| formula | space group | case | functional | result |
|---|---|---|---|---|
| indium(III) arsenide (InAs) | - | slab model of the (110) surface, about 9 Å thick, with P for the outermost As | HSE03 | calculated direct gap Eg,dir 1.423 eV |
| WMoS2Se2 | Cm | - | TPSS | harmonic mean of the directional hole effective masses 0.748 m_e |
| MnP-type NiSi | Pnma | (001) surface, 5.6 Å film | LDA | average DOS within approximately ±0.2 eV of the Fermi level 0.611 states/eV per atom |
| titanium orthosilicate (TiSiO4) | I4_1md | - | MACE-MPA-0+D3(BJ) (machine-learned potential) | G_VRH 143.1 GPa; Young's modulus (Voigt–Reuss–Hill average) 362.1 GPa; largest normal-mode wavenumber at the simulation cell's Brillouin-zone center 880.7 cm-1; Hill-averaged Poisson ratio 0.266; longitudinal sound velocity vl (polycrystalline) 10.29 km s⁻¹; vt (polycrystal) 5.814 km s⁻¹ |